compound, system, theory, remark, result
reaction Ni(CH2CHCH2)(Cp)* → Ni(CH2CHCH)(Cp)* + H* on Si-terminated NiSi2(111) precovered with 15.6 Ni per nm², in-plane cell area 1.15 nm², rev-vdW-DF2, this method missed its lab check on clean surfaces' barriers, "E_TS − E_IS, with the adsorbed reactant as initial state 1.08 eV; saddle-point energy with respect to the gaseous reactant -1.39 eV"
bond scission of adsorbed CH₃N(CH)CH₂ that gives CH₃N(CH)CH* and H* on platinum (111), -, optB88-vdW//rev-vdW-DF2, the same calculation in rev-vdW-DF2 missed its lab check, "E_TS − E_IS, with the adsorbed reactant as initial state 0.82 eV"
elementary step O₂* → 2O* on Rh(211) in the presence of 2.8 CH₂CHCH₂* per nm², in-plane cell area 1.07 nm², rev-vdW-DF2, this method missed its lab check on clean surfaces' barriers, "E_TS − E_IS, with the adsorbed reactant as initial state 0.27 eV; ΔE_TS relative to the clean surface (gas-phase reference for both) 0.32 eV"
Al(C₂H₅)₃* ⟶ Al(C₂H₅)₂* + C₂H₅* on Al-terminated θ-CuAl₂(001) with an hfac areal density of 2.2 per nm², "1.83 nm² cell, hfac: hexafluoroacetylacetonate", optB88-vdW//rev-vdW-DF2, "the same calculation in rev-vdW-DF2 missed its lab check on clean surfaces' barriers; the layer rearranges into a lower form than its reference; the barrier may be too high, as the path starts above the reactants' lowest state; the surface itself rearranges; counts from the reactant's rearranged layer; the top may be too high, as its layer is in a higher form than the reactant's; the search may have missed a lower arrangement of the layer; only an estimate, as no saddle converged", "E_TS − E_IS, with the adsorbed reactant as initial state 0.42 eV"
reaction HfCp2Cl2* → Hf(cyclo[CCHCHCHCH])CpCl2* + H* on Si-terminated HfSi(210) (axes b < c < a), -, rev-vdW-DF2, this method missed its lab check, "E_TS − E_IS, with the adsorbed reactant as initial state 0.74 eV; saddle-point energy with respect to the gaseous reactant -1.21 eV"
reaction Hf(MeCp)2* → Hf(cyclo[C(CH2)CHCHCHCH])(MeCp)* + H* on Hf/N-terminated HfN(100), -, optB88-vdW//rev-vdW-DF2, "the same calculation in rev-vdW-DF2 missed its lab check; the barrier may be too low, as DFT didn't follow the whole path", "E_TS − E_IS, with the adsorbed reactant as initial state 0.55 eV"
the reaction ScCp2Cl* → ScCpCl* + (Cp)* on Al/Sc-terminated Al3Sc(111) precovered with 3.4 CH3CH(CH2)CH3 per nm², 2.03 nm² cell, optB88-vdW//rev-vdW-DF2, the same calculation in rev-vdW-DF2 missed its lab check on clean surfaces' barriers; DFT didn't follow the whole path, "E_TS − E_IS, with the adsorbed reactant as initial state 2.61 eV; saddle-point energy with respect to the gaseous reactant 1.82 eV"
reaction Ir(cod)(Cp)* → Ir(cyclo[CCH2CH2CHCHCH2CH2CH])(Cp)* + H* on Ir(111) precovered with 1.2 (Cp) per nm², "1.61 nm² cell, cod: 1,5-cyclooctadiene", r²SCAN+rVV10//rev-vdW-DF2, the same calculation in rev-vdW-DF2 missed its lab check on clean surfaces' barriers, "E_TS − E_IS, with the adsorbed reactant as initial state 0.62 eV"
HF* → F* + H* step on Si-terminated TaSi₂(10-12) carrying a preadsorbed fluorine density of 19.6 per nm², in-plane cell area 1.53 nm², optB88-vdW//rev-vdW-DF2, "the same calculation in rev-vdW-DF2 missed its lab check on clean surfaces' barriers; the surface itself rearranges; the layer rearranges into a lower form than its reference; the layer has a lower arrangement that the search missed; counts from the reactant's rearranged layer; the top may be too high, as its layer is in a higher form than the reactant's; may include a further rebuilding of the surface; a lower path, on which other bonds change too, may exist", "E_TS − E_IS, with the adsorbed reactant as initial state 2.11 eV"
AlH(CH₃)₂* → AlH(CH₃)* + CH₃* on PF₃-precovered (3.2 nm⁻²) Al/Ni-terminated NiAl(110), in-plane cell area 0.94 nm², RPBE//rev-vdW-DF2, -, "E_TS − E_IS, with the adsorbed reactant as initial state 0.48 eV; activation barrier for the back reaction starting from separately adsorbed products 0.65 eV; saddle-point energy with respect to the gaseous reactant 0.02 eV; ΔE_TS relative to the clean surface (gas-phase reference for both) 0.55 eV"
dissociation of adsorbed CH₃CH(CH₃)C(CH₃)CH₃ into adsorbed CH₃C(CH₃)C(CH₃)CH₃ and H on the Al/Ru-terminated RuAl(110) surface, -, rev-vdW-DF2, this method missed its lab check, "E_TS − E_IS, with the adsorbed reactant as initial state 0.01 eV"
reaction CH₂CH* → CH₂C* + H* on Al-terminated D023-ZrAl₃(110), -, rev-vdW-DF2, this method missed its lab check, "E_TS − E_IS, with the adsorbed reactant as initial state 0.80 eV"
Si₂H₆* → SiH₃SiH₂* + H* on Ru(10-15) with 2.4 Me-amd per nm², "1.69 nm² cell, Me-amd: N,N'-dimethylacetamidinate", RPBE//rev-vdW-DF2, an adsorbate has partly split; an adsorbed state may be short-lived; it may split as it lands, "E_TS − E_IS, with the adsorbed reactant as initial state 0.06 eV"
the reaction Si3H8* → SiH3SiH2SiH2* + H* on Si-terminated tetragonal MoSi2(112) precovered with 9.7 CO per nm², 1.24 nm² cell, r²SCAN+rVV10//rev-vdW-DF2, "the same calculation in rev-vdW-DF2 missed its lab check on clean surfaces' barriers; the surface itself rearranges; the layer rearranges into a lower form than its reference; the layer has a lower arrangement that the search missed; counts from the reactant's rearranged layer; the top may be too high, as its layer is in a higher form than the reactant's; may include a further rebuilding of the surface; the top lies below the separated reactants or products", "E_TS − E_IS, with the adsorbed reactant as initial state 0.55 eV"
dissociation of adsorbed cyclo[C(CH₂)CHCHCHCH] into adsorbed cyclo[C(CH₂)CCHCHCH] and adsorbed H on the Si-terminated ZrSi₂(021) slab (axis convention c < a < b), -, optB88-vdW//rev-vdW-DF2, the same calculation in rev-vdW-DF2 missed its lab check, "E_TS − E_IS, with the adsorbed reactant as initial state 0.81 eV; saddle-point energy with respect to the gaseous reactant -1.44 eV"
cleavage of PCH₃* into CH₃* and P* on Al/Cu-terminated η2-CuAl(001) (setting with b shortest and a longest), -, rev-vdW-DF2, this method missed its lab check, "E_TS − E_IS, with the adsorbed reactant as initial state 1.07 eV"
the reaction (CH3)3CNH2* → CH3C(CH2)(CH3)NH2* + H* on Mo(110) precovered with 2.7 CH2CHCH2 per nm², 1.12 nm² cell, rev-vdW-DF2, this method missed its lab check on clean surfaces' barriers, "E_TS − E_IS, with the adsorbed reactant as initial state 0.62 eV; ΔE_TS relative to the clean surface (gas-phase reference for both) 0.43 eV"
reaction NiCp(NO)* → Ni(NO)* + (Cp)* on Ni-terminated δ-Ni2Si(100) (axes b < a < c) precovered with 4.8 I per nm², in-plane cell area 1.05 nm², rev-vdW-DF2, this method missed its lab check on clean surfaces' barriers; the saddle has no imaginary mode on a rigid slab, "E_TS − E_IS, with the adsorbed reactant as initial state 0.90 eV; saddle-point energy with respect to the gaseous reactant -0.53 eV"
reaction SiIOCH(CH₂N(CH₃)₂)(CH₃)* ⟶ SiOCH(CH₂N(CH₃)₂)(CH₃)* + I* on a NiSi(010) slab terminated by Ni and Si (cell axes ordered b < a < c), -, optB88-vdW//rev-vdW-DF2, the same calculation in rev-vdW-DF2 missed its lab check, "E_TS − E_IS, with the adsorbed reactant as initial state 0.24 eV"
Co(CO)₃(NO)(ads) → Co(CO)₂(NO)(ads) + CO(ads) on the Si-terminated (111) surface of CoSi₂ at a CO precoverage of 3.6 nm⁻², in-plane cell area 1.12 nm², rev-vdW-DF2, this method missed its lab check on clean surfaces' barriers, "E_TS − E_IS, with the adsorbed reactant as initial state 0.49 eV"
dissociation of adsorbed SiH₃N(CH₃)₂ into adsorbed SiH₂N(CH₃)₂ and H on the Si-terminated C54-TiSi₂(111) surface precovered with 3.7 N(CH₃)₂/nm², in-plane cell area 1.36 nm², optB88-vdW//rev-vdW-DF2, "the same calculation in rev-vdW-DF2 missed its lab check on clean surfaces' barriers; an adsorbed state may be short-lived; it may split as it lands; the layer rearranges into a higher form than its reference, and a lower one may exist", "E_TS − E_IS, with the adsorbed reactant as initial state 0.64 eV"
the reaction Al(Me-amd)(CH3)* → Al(Me-amd)* + CH3* on Cu(111), "Me-amd: N,N'-dimethylacetamidinate", RPBE//rev-vdW-DF2, -, "E_TS − E_IS, with the adsorbed reactant as initial state 0.72 eV"
the reaction MoF5* → MoF4* + F* on Si-terminated Mo3Si(110) precovered with 3.0 N(CH3)2 per nm², 1.35 nm² cell, optB88-vdW//rev-vdW-DF2, "the same calculation in rev-vdW-DF2 missed its lab check on clean surfaces' barriers; the layer rearranges into a higher form than its reference, and a lower one may exist", "E_TS − E_IS, with the adsorbed reactant as initial state 0.23 eV; saddle-point energy with respect to the gaseous reactant -2.47 eV; ΔE_TS relative to the clean surface (gas-phase reference for both) 0.22 eV"
dissociation of adsorbed CH₂CHCC into CHCHCC* and H* on Al-terminated Ni₂Al₃(10-11), -, RPBE//rev-vdW-DF2, -, "E_TS − E_IS, with the adsorbed reactant as initial state 1.43 eV"
reaction CO* → C* + O* on Al/Co-terminated CoAl(110) precovered with 6.6 O per nm², in-plane cell area 0.91 nm², optB88-vdW//rev-vdW-DF2, the same calculation in rev-vdW-DF2 missed its lab check on clean surfaces' barriers; the program warned about an electronic state, "E_TS − E_IS, with the adsorbed reactant as initial state 1.57 eV"
the reaction CoCp(CO)2* → Co(CO)2* + (Cp)* on Co/Si-terminated CoSi(100) precovered with 6.4 Cl per nm², 1.56 nm² cell, rev-vdW-DF2, "this method missed its lab check on clean surfaces' barriers; the surface itself rearranges; the layer rearranges into a higher form than its reference, and a lower one may exist; DFT didn't follow the whole path", "E_TS − E_IS, with the adsorbed reactant as initial state 1.59 eV"